First-principles data

Q: What does TPSS give for LiAgPbSnS2Se2 [P1]?
A: The ΔE_f is -0.6 eV atom⁻¹.

Task: estimate the r2SCAN+D3(BJ) result for HfZrSnS6 [R3].
Answer: ΔE_f -1.4 eV atom⁻¹

Q: What does PET-OMat-S (machine-learned potential) give for MgB2C2 [Pnnm]?
A: The ΔE_f is -0.2 eV atom⁻¹.

Q: What does MACE-MPA-0+D3(BJ) (machine-learned potential) give for RbCdIrCl6 [P312]?
A: The ΔE_f is -1.2 eV atom⁻¹.

Task: estimate the LDA result for Mn2Bi [P4/nmm] (remark: not the ground state; doubtful: it includes the strain energy of another functional's geometry).
Answer: ΔE_f 0.8 eV atom⁻¹

Task: estimate the r2SCAN result for Pb4SeTe3 [Cmmm].
Answer: ΔE_f -0.5 eV atom⁻¹

Q: What does vdW-DF-C09 give for Ba4O3 [P-43m]?
A: The ΔE_f is -2.3 eV atom⁻¹.

Q: What does HSE06 give for TiVMoRu [F-43m] (remark: doubtful: it includes the strain energy of another functional's geometry)?
A: The ΔE_f is -0.4 eV atom⁻¹.

Q: What does HSE06 give for MgLa2Ag [Fm-3m]?
A: The ΔE_f is -0.2 eV atom⁻¹.

Task: estimate the PBEsol result for GaAl2BN4 [I-4].
Answer: ΔE_f -1.1 eV atom⁻¹

Q: What does r2SCAN give for Mg3Zn5S5Te3 [P3m1]?
A: The ΔE_f is -1.0 eV atom⁻¹.

Q: What does vdW-DF-cx give for Y2RuAl [P4/mmm]?
A: The ΔE_f is -0.4 eV atom⁻¹.

Task: estimate the PBEsol result for SrMgAg [P4/nmm].
Answer: ΔE_f -0.2 eV atom⁻¹

Q: What does HSE06 give for BeZnSi2P4 [I-4]?
A: The ΔE_f is -0.4 eV atom⁻¹.

Task: estimate the r2SCAN result for TiZrSb [I4mm].
Answer: ΔE_f -0.5 eV atom⁻¹

Task: estimate the HSE06 result for LaYO4 [P1].
Answer: ΔE_f -3.0 eV atom⁻¹

Task: estimate the PBEsol result for MnIrCu2 [I4/mmm].
Answer: ΔE_f 0.1 eV atom⁻¹

Q: What does rSCAN give for Sr3Y4O9 [R3] (remark: doubtful: it includes the strain energy of another functional's geometry)?
A: The ΔE_f is -3.5 eV atom⁻¹.

Q: What does PET-MAD-S 1.6 (machine-learned potential) give for La6Al3Ga2Ge [C2]?
A: The ΔE_f is -0.6 eV atom⁻¹.

Task: estimate the MS1 result for BaAg2P4 [Fddd] (remark: doubtful: it includes the strain energy of another functional's geometry).
Answer: ΔE_f -0.3 eV atom⁻¹

Task: estimate the AM05 result for AgHg2GaSe3S [Cm] (remark: doubtful: it includes the strain energy of another functional's geometry).
Answer: ΔE_f -0.3 eV atom⁻¹

Q: What does PET-OMAD-S+D3(BJ) (machine-learned potential) give for Li2InAlSe4 [I-4]?
A: The ΔE_f is -0.9 eV atom⁻¹.

Task: estimate the PET-OMAD-S (machine-learned potential) result for Ta3Mo2Rh [P4/mmm].
Answer: ΔE_f -0.3 eV atom⁻¹

Q: What does r2SCAN give for Fe7Ga [Fm-3m]?
A: The ΔE_f is 0.0 eV atom⁻¹.

Task: estimate the RPA@r2SCAN result for LaBiO2Te [I4mm].
Answer: ΔE_f -2.1 eV atom⁻¹

Q: What does HSE06 give for Y4ZrScZn6 [C2/m]?
A: The ΔE_f is -0.3 eV atom⁻¹.

Q: What does r2SCAN+SOC give for BaSr2Ga3 [P-1]?
A: The ΔE_f is -0.5 eV atom⁻¹.

Task: estimate the HSE06 result for TiO [P-6m2] (remark: doubtful: it includes the strain energy of another functional's geometry).
Answer: ΔE_f -2.6 eV atom⁻¹
As measured, TiO (phase not stated) has a formation enthalpy of -518.8 kJ/mol (298 K).

Q: What does LDA give for MgV2S5O [Cm] (remark: doubtful: it includes the strain energy of another functional's geometry)?
A: The ΔE_f is -1.1 eV atom⁻¹.

Q: What does PET-OMAD-S (machine-learned potential) give for Al2Te5 [I4/m]?
A: The ΔE_f is -0.3 eV atom⁻¹.

Q: What does MS0 give for CsYSe2 [P-3m1]?
A: The ΔE_f is -1.9 eV atom⁻¹.

Task: estimate the HSE06 result for TaPd2P2 [P-3m1].
Answer: ΔE_f -0.6 eV atom⁻¹